Computed values

* a-Al-Ta-La-O (cation ratio Al:Ta:La = 41:32:27): r2SCAN+rVV10 (remark: a learned potential made the glass) mass density 5.840 g/cc, Young's modulus E 87.936 GPa, average number of nearest neighbors per cation 5.589, average bond length 2.102 angstrom, formation energy -3.325 eV/atom
* a-Al-Sr-O (cation ratio Al:Sr = 57:43): r2SCAN+rVV10 (remark: a learned potential made the glass) mass density 3.667 g/cc, Young's modulus E 83.145 GPa, average number of nearest neighbors per cation 5.100, average bond length 2.216 angstrom, formation energy -3.234 eV/atom